{"formula": "ethyl mercaptan adsorbed on the clean (111) surface of rhodium", "case": "associative (non-dissociative) adsorption at 1.01 nm⁻²", "xc": "r2SCAN+rVV10", "remark": "at best metastable, as a reacted form is lower in r2SCAN+rVV10", "shortest bond from adsorbate S to surface Rh [Å]": 2.23, "largest change in S-H bond length on adsorption [Å]": 0.019, "largest change in S-C bond length on adsorption [Å]": 0.015}